DFT results

2H-GaSb, (10-10) surface plane, 11.2 Å thick film by HSE06@PBE → ionization potential 4.71 eV; vs measured: GaSb (F-43m): ionisation energy 4.8 eV (photoemission threshold)
ZrSi$_{2}$ [#70], (0 0 1) surface plane, 8.9 Å thick film by PET-OMAD-S (machine-learned potential) → surface energy γ 1.71 J m⁻²
zinc-blende AlP [F-43m], S substituting for P, 1 in 27 by GGA-PBE → a 5.505 angstrom, average nearest-neighbor distance at the 4-coordinate dopant site 2.458 angstrom, volume change per atom -0.370 %
bct C [#139], (1 0 1) surface plane, film thickness: 8.6 Å, termination: H by r2SCAN+D4 → ionization potential 3.09 eV